In2AsP (P-4m2, #115) by DFT (LDA) → cell volume per atom 26.0 Å³ per atom
MoW2Si6 (100) surface (C2/m, #12), 3.9 Å thick by DFT-PBEsol → surface energy 2.52 J m⁻²
zinc-blende GaAs (110) surface (F-43m, #216), 6.1 Å thick by DFT-PBEsol → valence band maximum below the vacuum level 5.03 eV; vs expt.: ionisation energy = 5.4 eV (single crystal, (110) face, cleaved surface, photoelectric yield spectra)
Ni2SbAs (P-6m2), (11-20) surface, 5.6 Å film by DFT (LDA) → workfunction 4.83 eV
Bi3SbTe6 (Cm, #8), 2D sheet, 2 ML by HSE06@PBE → calculated electronic band gap 0.78 eV
YSc4N5 (R-3m), Si substituting for N (site 1 of 3), 1 in 15 by SevenNet-l3i5 (machine-learned potential) → substitutional energy 5.10 eV
BiLiF6 (R-3, #148), Hf-for-Bi substitution (Hf(Bi)), substitution level 1/4 by DFT (LDA) → calculated largest gap near E_F 4.700 eV, calculated energy of the lowest unoccupied state relative to the highest occupied state 0.000 eV
NiO (R-3m, #166), Cu-for-Ni substitution (Cu(Ni)), substitution level 1/14 by DFT-PBEsol → cell parameter a 2.924 Å, c 7.108 Å, mean dopant–neighbour distance over the 6 closest atoms 2.123 Å, relative change in volume per atom 0.303 %
PtNiSn2 (Pnnm) by SevenNet-l3i5 (machine-learned potential) → Voigt–Reuss–Hill shear modulus 28.63 GPa, Hill Young's modulus E_H 79.46 GPa
rhombohedral Al4C3 (R-3m), neutral Al-on-C antisite (6-fold site), under -1.5% of biaxial strain in the (0001) plane, 28-atom cell by vdW-DF-cx → calculated energy of the lowest unoccupied state relative to the highest occupied state 0.000 eV
InSbTe3 (R3m, #160) by PBE+D3(BJ) → cell parameter a 4.264 Å, c 29.09 Å, density ρ 6.735 g/cm^3, mean nearest-neighbour distance 2.976 Å, average interlayer distance d 9.698 Å
WNa2O4 (Fd-3m, #227) by HSE06@PBE → calculated largest gap near E_F 6.488 eV, calculated energy of the lowest unoccupied state relative to the highest occupied state 6.488 eV